Q: What does RPBE//rev-vdW-DF2 give for RuO<sub>2</sub>* → RuO* + O* on Ru(0001) already carrying 3.9 × 10¹⁴ CO/cm² (1.02 nm² cell) (remark: the clean surface was searched harder than the layer)?
A: The change in transition-state energy from the clean surface, with both energies relative to the gas is 0.71 eV.

Task: estimate the DLPNO-CCSD(T)/CBS//B3LYP-D4 plus ωB97M-V/SMD solvation result for H<sub>2</sub>O + SnH<sub>3</sub>(SiH<sub>3</sub>) → SiH<sub>3</sub>(OH) + SnH<sub>4</sub> (in water) (undissociated molecules at 1 mol/L in pure water, no explicit solvent) (remark: checked against only a few measurements).
Answer: change in Gibbs energy on reaction at 25 °C -53.8 kJ mol⁻¹

Task: estimate the PBE0-D3(BJ)/SMD//B3LYP-D4 with 12 explicit outer waters result for the reaction [Pd(NO<sub>3</sub>)(H<sub>2</sub>O)<sub>3</sub>]⁺(aq) ⇌ [Pd(NO<sub>3</sub>)(OH)(H<sub>2</sub>O)<sub>2</sub>](aq) + H⁺(aq) (ligand, in any protonation state: nitrate) (remark: the same calculation in ωB97M-V/SMD missed its lab check; the method's mean absolute error on like measurements is 2.2 log units).
Answer: acid ionization constant (pK_a) at 25 °C 3.3

Q: What does harmonic transition-state theory on rev-vdW-DF2 give for the reaction CH3CHC* → CH2CHC* + H* on Si-terminated HfSi(210) (axes b < c < a) (remark: this method missed its lab check on barriers)?
A: The lg(k<sub>fwd</sub>/s⁻¹) at 200 °C is 7.5, the lg(k<sub>fwd</sub>/s⁻¹) at 300 °C is 8.3, the lg(k<sub>fwd</sub>/s⁻¹) at 400 °C is 8.9 and the log10(k<sub>rev</sub>/s⁻¹) at 300 °C, per site at unit coverages is 8.7.

Q: What does ωB97X-D3(BJ) give for the gas-phase reaction of TiBr<sub>4</sub> with Al(N(CH<sub>3</sub>)<sub>2</sub>)3 giving Ti(N(CH<sub>3</sub>)<sub>2</sub>)Br<sub>3</sub> and Al(N(CH<sub>3</sub>)<sub>2</sub>)2Br by ligand exchange?
A: The Ti–N internuclear separation for the new bond in the first-listed product is 1.81 Å, the MBO of the newly formed Ti–N bond in product 1 is 1.26, the Hirshfeld charge of Ti in the first product is 0.36 e, the newly formed Al–Br bond distance in product 2 is 2.26 Å, the Mayer bond index for the Al-Br bond formed in the second product is 1.12 and the Al Hirshfeld charge (product 2) is 0.54 e.

Q: What does r2SCAN give for the (100) surface of CuAl<sub>2</sub> (θ) with one C atom per periodic cell adsorbed on its terminating Al plane (cut with its top layer 1.09 Å above the next (Al) layer, 115 Å² surface cell) (remark: not checked against measurements; the bare face reconstructs in this cell; includes a change of the whole surface's reconstruction)?
A: The k∥-conserving fraction of electron reflection is 0.58 and the interband reflection probability of electrons is 0.35.

Task: estimate the rev-vdW-DF2 result for *HCO → *CO + *H over Rh(111).
Answer: length of the breaking C-H bond in the transition state 1.19 Å, absolute value of the transition-state imaginary frequency, frozen slab 391 cm^-1, net Bader charge on the adsorbate in the activated complex -0.38 e and zero-point vibrational energy correction to the forward reaction barrier -0.09 eV

Q: What does RPBE ΔSCF on r2SCAN+rVV10 geometries give for a surface Al atom (bonded to 6 Ni and 3 Al, and to 2 O of the adsorbate; 0.1 Å above the adsorbate-free surface's top heavy atom) beside reacted H2O2 (split into 2 × OH (on Al and Ni)) on clean NiAl(110) surface (coverage 1.08 per nm²) (remark: its lab check passed, but had no case like this; other products may be lower)?
A: The Al 2p3/2 relative binding energy (substrate line set to zero) is 1.14 eV.

Q: What does a collision-limit estimate on ωB97M-V//PBE0-D3(BJ) with Lindemann falloff give for the gas-phase reaction Ir(CH2CHCH2)(CO)3 → Ir(CO)3 + CH2CHCH2 (remark: not checked against measurements)?
A: The common logarithm of an upper bound to k in s⁻¹ at 300 °C, N<sub>2</sub> bath gas at 100 Pa is -4.8.

Q: What does RPBE//r2SCAN+rVV10 give for RuAl(110) slab, initially bare, with N surface coverage of 16.0 atoms per square nanometre (1.00 nm² cell) (remark: a rebuilt layer, which a real surface needn't reach; r2SCAN+rVV10 missed its lab check on level shifts; r2SCAN+rVV10's magnetism here may be an artefact)?
A: The WF is 3.40 eV and the ΔWF vs. unmodified surface is -1.18 eV.

Task: estimate the PBE0-D3(BJ) on r2SCAN+rVV10 geometries result for the reaction Si-OH + HCl → Si-Cl + H2O of one molecule with one Si-OH bond in amorphous SiO<sub>2</sub> network averaging 1/6 OH group per Si atom (model stoichiometry Si<sub>36</sub>O<sub>75</sub>H<sub>6</sub>) (at one 1.62 Å bond picked as typical, with the attacked Si bonded to 4 O, and the leaving O to 1 H and 1 Si at an angle of 122° to the bond) (remark: the glass is a bond-switching model).
Answer: calculated band gap E<sub>g</sub> at Γ of the pristine host (no molecule present) 8.18 eV, calculated E<sub>g</sub>(Γ) of the cell in the reactant complex 7.87 eV and calculated Γ-point electronic gap of the cell in the reaction's final state 8.09 eV

Task: estimate the r2SCAN-D4//ωB97X-D3(BJ) result for the reaction WF<sub>5</sub>(NH<sub>2</sub>)(g) + e⁻ → WF<sub>5</sub>⁺(g) + NH<sub>2</sub>(g) + 2e⁻ (remark: not checked against measurements).
Answer: thermochemical threshold at 0 K 12.24 eV